{"compound": "ScRe2/GaN (10-10) contact", "method": "r2SCAN meta-GGA", "interface energy [J/m^2]": 0.87}
{"compound": "interstitial H at the In0.5Al0.5As/In0.5Ga0.5As(001) interface", "system": "1.44×10¹⁴/cm²", "method": "HSE06 hybrid DFT", "segregation energy from bulk In0.5Ga0.5As [eV]": 0.02, "segregation energy from bulk In0.5Al0.5As [eV]": -0.24, "partition energy E_part (in In0.5Al0.5As − in In0.5Ga0.5As) [eV]": 0.26}
{"compound": "P-62m SrAs (10-10) covered by P4/mmm Sr2Nb5O9 (001)", "method": "r2SCAN+rVV10", "remark": "this method failed a lab check: work of separation", "work per unit area to separate the interface into two free surfaces [J/m^2]": 1.30}
{"compound": "1L-MoTe2 covered by P42/nmc HfO2 (101)", "method": "r2SCAN+rVV10", "remark": "this method missed its lab check", "out-of-plane ε_∞ of the film": 4.77}
{"compound": "tellurium replacing germanium or silicon at the interface of PtSi(110) on Si0.5Ge0.5(111)", "system": "1.25×10¹⁴/cm²", "method": "r2SCAN meta-GGA", "remark": "a nearly equal site gives another shift; the reference site may not be converged; a lone dopant may differ; an idealized interface; this method failed its lab check", "segregation energy from bulk Si0.5Ge0.5 [eV]": -1.85, "segregation energy from bulk PtSi [eV]": -2.45, "partition energy E_part (in PtSi − in Si0.5Ge0.5) [eV]": 0.60}
{"compound": "1L-ZrSe2/1L-PdSe2", "method": "r2SCAN+rVV10 with HSE06 band edges", "remark": "this method failed a lab check: barrier for holes", "valence band lineup (PdSe2 measured from ZrSe2) [eV]": -0.035}
{"compound": "R-3m CaCN2(01-12) on Pnma CaTiO3(010)", "method": "r2SCAN+rVV10", "work per unit area to separate the interface into two free surfaces [J/m^2]": 1.16, "shortest distance across the interface [Å]": 2.21, "interfacial dipole [eV]": -1.10}
{"compound": "P63/mmc InGaO3 (0001) covered by Fm-3m Co2FeAl (111)", "method": "r2SCAN+rVV10", "remark": "this method failed a lab check: work of separation", "work per unit area to separate the interface into two free surfaces [J/m^2]": 1.91}